First-principles data

Within r²SCAN+rVV10//rev-vdW-DF2, the surface reaction BH3_ads → BH2_ads + H_ads on Rh(211) with 10.3 × 10¹⁴ cm⁻² of preadsorbed B (cell cross-section 1.07 nm^2) (remark: the same calculation in rev-vdW-DF2 missed its lab check on clean surfaces' barriers; the slab's lower magnetic state isn't used) is found to have an activation barrier relative to the adsorbed reactant of 0.32 eV, a reverse barrier referenced to the products adsorbed separately of 0.72 eV, an ETS − E(gas-phase reactant) of -2.62 eV and a transition-state energy relative to that on the clean surface, both referenced to the gas phase of 0.21 eV.
Sc on Ti's site in RuTi (Pm-3m) (rich limits set by the pure elements or spontaneous vacancies, ignoring other compounds) was studied in RPBE on r²SCAN geometries (remark: not checked against measurements), where its solution energy of Sc under Ru-rich conditions, relative to bulk Sc equals -1.20 eV and its solution energy of Sc under Ti-rich conditions, relative to bulk Sc equals 0.28 eV.
the Co monomer on Cu(111) with a quarter of the first-layer atoms replaced by Ti was studied in GGA-PBEsol (remark: not checked against measurements; the adatom is metastable, as it's lower once it enters or rearranges the surface; functionals disagree on its spin; the added element's arrangement is assumed), where its hopping diffusion barrier E_hop along the lowest-barrier direction equals 0.577 eV and its Ea for exchange with a surface atom equals 0.878 eV.
Within HSE, Hf0.75Zr0.25O2 (Pca2₁) doped with Si at 3.12% of the cation sublattice (fully relaxed, one Hf23Zr8SiO64 special quasirandom structure (SQS), single-domain, x_1 along the long axis and x_3 along P, with P referenced to fluorite) (remark: not checked against measurements) is found to have a piezoelectric constant e33 of -1.56 C/m2, a piezoelectric constant e31 of -2.35 C/m2, a piezoelectric constant e32 of -1.51 C/m2, a piezoelectric constant e15 of -0.54 C/m2 and a piezoelectric constant e24 of 0.69 C/m2.
A Zn atom (bonded to 4 O; to 5 O without the defect; 2.40 Å from the defect) at an O vacancy holding two H (charge 0; as two H on metals; the missing O was bonded to 1 In, 1 Ga and 2 Zn; nearest metals Ga at 1.6 Å, Zn at 1.9 Å, In at 2.5 Å, Zn at 2.7 Å and Zn at 3.4 Å) in a-In–Ga–Zn–O with cation ratio In:Ga:Zn = 4:2:3 was studied in LAK on r²SCAN geometries (remark: such values missed their lab check; a learned potential made the glass), where its ⁶⁷Zn quadrupole coupling C_Q (eQV_zz/h) equals 30.9 MHz.
An O atom (bonded to 1 Ga and 3 Zn at 1.88 to 2.22 Å) in gallium zinc oxide (amorphous, 1 Ga per 2 Zn) (sample 6, generated by quenching, no defect introduced) was studied in r²SCAN with semicore states (remark: such values missed their lab check; a learned potential made the glass), where its C_Q(¹⁷O) equals -2.64 MHz.
the transition state of the gas-phase protolysis Sc(Me-amd)3 + CH3OH → Sc(Me-amd)2(CH3O) + HMe-amd (singlet path; HMe-amd: N,N'-dimethylacetamidine, Me-amd: N,N'-dimethylacetamidinate) was studied in ωB97X-D3(BJ), where its modulus of the imaginary frequency ω‡ equals 15 1/cm and its sum of Hirshfeld atomic charges Σq over the fragment from reactant 1 equals -0.02 e.
Within optB88-vdW//rev-vdW-DF2, the reaction AlH3(N(CH3)3)* → AlH2(N(CH3)3)* + H* on Al-terminated Al3Ti(110) precovered with 15.0 F per nm² (cell cross-section 1.4 nm^2) (remark: the same calculation in rev-vdW-DF2 missed its lab check on clean surfaces' barriers; the layer has a lower arrangement that the search missed; the barrier may be far too high, as the path may not begin at the reactant's lowest pose; the surface itself rearranges; counts from the reactant's rearranged layer; the top may be too high, as its layer is in a higher form than the reactant's; may include a further rebuilding of the surface; it binds differently on the clean surface) is found to have a transition-state energy relative to that on the clean surface, both referenced to the gas phase of 1.22 eV.
A vacancy of As next to interstitial H in zinc-blende GaAs (F-43m) (net spin 0 μB at charge +2 and 1 μB at charge +1, in a metastable form at charge +1) was studied in DD-r²SCAN (remark: one charge is never the lowest (negative U); such values missed their lab check), where its vertical PL energy, conduction band electron captured by the defect at q = +2 equals 0.18 eV, its vertical optical transition energy for electron ionization at q = +1 equals 1.16 eV, its vertical emission energy for radiative capture of a hole by the defect in charge state +1 equals 0.19 eV and its vertical photoionization energy for hole emission from charge state +2 equals 1.17 eV.
Ti-doped Al Σ5 (210)[001] symmetric tilt grain boundary (fcc) (areal solute density 1/0.89 nm⁻²) was studied in RPBE (remark: only its sign in r2SCAN was checked against measurements; may depend on the cell's size), where its ΔW_sep per solute atom (Rice-Wang), solute at the most stable site of either fracture surface, negative for embrittlement equals 0.23 eV.
The reaction Si-O + CH3OH → Si-OCH3 + H-O of one molecule with one Si-O bond in amorphous SiOCN network in which 11% of the atoms are hydrogen (simulation cell Si40O40N18C10H14) (local geometry of one site selected for a low transition state: Si–O 1.63 Å, Si–O–Si 144°, 4 O nearest neighbours at the attacked Si, 2 Si at the leaving O) was studied in r²SCAN on r²SCAN+rVV10 geometries (remark: not checked against measurements; the glass is a bond-switching model), where its initial-state energy (molecule next to the bond) referenced to the free gas and the bare glass equals -0.45 eV.
Within RPBE//rev-vdW-DF2, atomic Al adsorbed on Al-terminated RuAl(100) precovered with 14.9 Al per nm² (cell cross-section 1.07 nm^2) (remark: the same calculation in rev-vdW-DF2 missed its lab check on clean surfaces; the layer is metastable) is found to have a formation energy relative to Al(s) of -0.03 eV and an adsorption energy penalty vs. the clean surface (positive = weaker binding) of -0.76 eV.
substitutional Mn on a Si site at the C54 TiSi2(001)/Ru(0001) coincidence interface (one solute per 0.79 nm² of interface, 1:3 commensurate surface cells, twist angle 29.9°, in-plane strains of 2% and 1.4% in Ru, axes chosen so that a < b < c) was studied in RPBE (remark: the same calculation in r2SCAN missed its lab check; an idealized interface, with no sites tried inside the Ru; the conductor would break within itself first), where its change in ideal work of separation per segregant atom, Rice-Wang thermodynamic model, segregant on the Ru fracture surface (negative if embrittling) equals 0.19 eV.
an unsupported (011) nanosheet comprising 6 cationic layers of orthorhombic Pca21-HfO2 (polar axis along c, 1×2 supercell, 1 O²⁻ transferred from the negative to the positive surface per 74 Å²) was studied in PBEsol on r²SCAN+rVV10 geometries (remark: not checked against measurements; the bare film is only metastable), where its surface charge-pair formation energy E_f with respect to the clean film (per pair, negative when favoured) equals -2.168 eV.
Within GGA-PBEsol, the band of the N-H stretch of hydrogen-bonded NH bonded to two Si (one mode per cell) at the reacting site before the step O-H* + SiMe3(NMe2) → O-SiMe3* + HNMe2 on β-Si3N4(0001) with 6.0 OH and 6.0 NH per nm² (1.5 nm² cell) (remark: not checked against measurements; rough, from few k-points) is found to have an integrated IR absorption intensity per cell, summed over both in-plane polarisations of 480 km/mol.
V_{O}–Mg_{Hf} in HfZrO4 (Pc) (at an O site coordinated by 2 Hf and 2 Zr (mean distance 2.19 Å), magnetic moment 1 μB in charge state -1 and 0 μB in charge state -2, metastable configuration in charge state -1) was studied in DD-r²SCAN (remark: the host also self-traps holes; such values missed their lab check), where its vertical emission energy for radiative capture of a hole by the defect in charge state -2 equals 3.81 eV and its vertical photoionization energy for hole emission from charge state -1 equals 5.67 eV.
Within r²SCAN+rVV10, the band of the Zn-O stretch of OH bonded to Hf and Zn (mixed with the Zn-O stretch of O bonded to Hf and Zn; one mode per cell) at the reacting site after the step O-H* + HfCl4 → O-HfCl3* + HCl on hydroxylated (0001) surface of wurtzite ZnO with 5.6 bridging OH groups per nm² (supercell cross-section 1.1 nm²) (remark: such values missed their lab check in r2SCAN+rVV10; the slab has an unscreened polarization field; the product may have lower forms) is found to have a harmonic frequency ω of 436 1/cm and an ω_harm (D in place of H) of 424 1/cm.
The recoil ejection of Si(CH3) from the surface of α-cristobalite SiO2(101) with 4.9 Si-CH3 per nm² (Si(CH3) launched as a whole with 27.35 eV along the outward normal, its Si having 3 bonds to surface O and lying 2.42 Å below the outermost atom, 1.63 nm² surface cell, T = 0 K, single trajectory) was studied in r²SCAN molecular dynamics, where its ejection angle from the surface normal as the SiO clears the surface equals 29 °, its E∥ of SiO as it clears the surface equals 0.10 eV, its ro-vibrational KE of SiO upon detachment from the surface equals 0.15 eV, its total kinetic energy of the slab atoms at the moment the SiO comes clear equals 3.76 eV and its maximum displacement magnitude among slab atoms when the SiO has just cleared the surface equals 2.06 Å.
A C atom (in CH3O3S; bonded to 3 H and S) of reacted MeSO3H (split into CH3O3S (on Cu) and H (on O)) on clean Cu2O(111) (coverage 0.81 × 10¹⁴ cm⁻²) was studied in r²SCAN ΔSCF on r²SCAN+rVV10 geometries (remark: not checked against measurements; another termination may be more stable; the surface is metastable, as it has a lower form; includes a rearrangement of the slab; other products may be lower; less sure, as electrons probably drifted into a level that the hole pulls down), where its chemical shift ΔEb of the C 1s core level relative to C with 3 H and one S as bonded neighbours in an isolated CH3SO3H molecule equals -1.21 eV and its final-state (screening) part of the C 1s shift (relative to C bonded to 3 H and S in gaseous MeSO3H) equals -1.30 eV.
Pb on Mg's site in MgO (Fm-3m) (charge +2, no free-carrier scattering, 1e20 defects/cm³) was studied in HSE06 (partly with r²SCAN force constants) + T-matrix and Boltzmann transport (remark: the same calculation in r2SCAN missed its lab check on dopants that give free carriers; the defect's scattering is probably a little low), where its phonon heat conductivity at a temperature of 200 K equals 45.4 W m-1 K-1, its phonon heat conductivity at a temperature of 400 K equals 27.5 W m-1 K-1 and its phonon heat conductivity at a temperature of 600 K equals 19.0 W m-1 K-1.
Within r²SCAN on HSE06 geometries, F on O's site next to a vacancy of O in ZrSiO4 (I41/amd) (charge 0, spin 1/2, about Cs symmetry, nucleus: O with 1 Si at 1.68 Å and 2 Zr at 2.13 to 2.27 Å, 1.68 Å from the atom with the most spin, mean of 2 alike) (remark: this charge is never the stable one) is found to have a ¹⁷O NQCC of -3.04 MHz and a site spin magnetisation (Voronoi-cell integration) of 0.018 electrons.
Within PBE0-D3(BJ) on r²SCAN+rVV10 geometries, the reaction Si-Si + HBr → Si-Br + H-Si of one molecule with one Si-Si bond in hydrogenated amorphous silicon carbide (SiC:H) with 42% H (modelled as Si40C44H60) (at one 2.31 Å bond picked as typical, with the attacked Si bonded to 1 H, 2 C and 1 Si, and the leaving Si to 2 C and 2 Si at angles of 103°, 113° and 114° to the bond) (remark: barely checked against measurements; the glass is a bond-switching model; other bonds change too; probably about 0.2 eV too low, to judge by coupled cluster on molecules; the highest of 2 saddles) is found to have a ΔE‡ (relative to the separated gas molecule and glass) of 1.66 eV and a reaction barrier measured from the molecule's most stable state beside the bond of 1.45 eV.
Within r²SCAN+rVV10, HfO2 (polar orthorhombic Pca2₁) doped with Sc on 12.5% of the cation sublattice and charge-balanced by vacancies on 3.12% of O sites ((111) layer under equibiaxial strain of +2%, one Hf28Sc4O62 special quasi-random cell, domain-wall-free switching through Pbcm with oxygen displaced across the cation layers) (remark: this method missed its lab check; real films switch at far lower fields) is found to have an intrinsic coercive field for forward switching, from the steepest slope of the energy path of 17.6 MV/cm and an ideal coercive field from the steepest point of the switching energy profile, backward of 18.0 MV/cm.
Within r²SCAN, a Cd_{Si} center in NbSi2 (P6_222) (chemical potentials bounded by the elemental phases or spontaneous vacancy formation, competing compounds not considered) (remark: not checked against measurements) is found to have a solution energy of Cd under Nb-rich conditions, relative to bulk Cd of 1.37 eV and a solution energy of Cd under Si-rich conditions, relative to bulk Cd of 2.18 eV.
Within rev-vdW-DF2, the band of the Si-H stretch of SiH bonded to three Ru (one mode per cell) at the reacting site before the step SiH2* → SiH* + H* (earlier: SiH4 dissociates at its bond to H, then the fragment gives H to the face) on pristine Ru(0001) slab (supercell cross-section 1.0 nm²) (remark: such values missed their lab check in r2SCAN+rVV10; one H had left the Si atom beforehand, which the equation doesn't show) is found to have a harmonic frequency ω of 2088 1/cm.
Within PBEsol ΔSCF on r²SCAN+rVV10 geometries, a C atom (in a molecule with no bond to the surface; bonded to 2 H, O and C; one of 3 alike) of intact adsorbed (3-aminopropyl)triethoxysilane on hydroxylated α-Al2O3(0001), with 15.3 bridging OH per nm² (coverage 0.73 per nm²) (remark: its lab check passed, but had no case like this) is found to have an EB(C 1s) (adsorbate-free surface E_vac = 0, calibrated to one experimental line) of 291.31 eV.
Within HSE, Si_{i}–B_{Si} in diamond cubic Si (total magnetic moment 1 μB for q = 0 and 0 μB for q = -1) (remark: one charge is never the lowest (negative U); such values missed their lab check) is found to have a ΔE_rel at q = 0, initial geometry q = -1 of 0.25 eV, a Huang–Rhys S of the final charge state 0 after a vertical transition at the geometry of charge state -1 of 12, an effective phonon frequency ħΩ for charge state 0 in the 0/-1 configuration coordinate diagram of 22 meV, a ΔE_rel at q = -1, initial geometry q = 0 of 0.24 eV, a Huang–Rhys S of the final charge state -1 after a vertical transition at the geometry of charge state 0 of 11 and an effective phonon frequency ħΩ for charge state -1 in the 0/-1 configuration coordinate diagram of 21 meV.
A Ga atom (bonded to 4 O; 3.49 Å from the defect) at interstitial H (charge -1; as a hydroxyl; nearest metals Ga at 2.3 Å, Zn at 2.5 Å, In at 2.6 Å, Ga at 3.1 Å and In at 3.1 Å) in a-In–Ga–Zn–O with cation ratio In:Ga:Zn = 2:3:1 was studied in HSE06 on r²SCAN geometries (remark: such values missed their lab check; a learned potential made the glass; metals trap two of the electrons, and in HSE06 such forms are almost never as stable as charge +1; includes a lasting rearrangement of the glass), where its ⁷¹Ga QCC (C_Q) equals 25.6 MHz.
Within r²SCAN-D4//ωB97X-D3(BJ), the gas-phase protolysis Ti(CH3)Cl3 + HN(CH3)2 → Ti(N(CH3)2)Cl3 + CH4 (remark: the same calculation in ωB97M-V missed its lab check on transition metals' reaction enthalpies) is found to have a molar reaction enthalpy ΔrH at T = 298 K of -136.7 kJ/mol.
Within TASK on r²SCAN+rVV10 geometries, Zr-doped 2H-MoS2 (P63/mmc) with 4.17% of Mo sites substituted (7.7×10²⁰ cm⁻³) (neutral dopants periodically arranged in the layered bulk, cell fixed to the undoped r2SCAN+rVV10 one, spin-orbit interaction omitted) (remark: not checked against measurements; its carriers just fill a band of the ordered array, and might be free in a random alloy) is found to have a calculated energy gap between the highest occupied and lowest unoccupied bands of the doped cell on the k-point mesh of 0.197 eV.
the first intermediate species in the splitting of the Ge–O linkage of Ge(OH)3–OGe(OH)3 (a molecular cluster model of GeO2) by H3PO4 attack in water (2 further explicit waters, etchant at 1 mol/L, associative path; at this point: adduct) was studied in ωB97M-V/SMD//B3LYP-D4, where its WBI of the Ge–O bond to the leaving group equals 0.67, its partial charge on the central Ge from IAO population analysis equals 1.74 e and its IAO atomic charge on the departing O atom equals -0.93 e.
Si on Zn's site in zinc-blende ZnS (F-43m) was studied in r²SCAN, where its dNN(Si–S) at q = +2 equals 2.16 Å, its Δr(Si) from the lattice site, q = +2 equals 0.00 Å, its dNN(Si–S) at q = 0 equals 2.29 Å and its Δr(Si) from the lattice site, q = 0 equals 1.38 Å.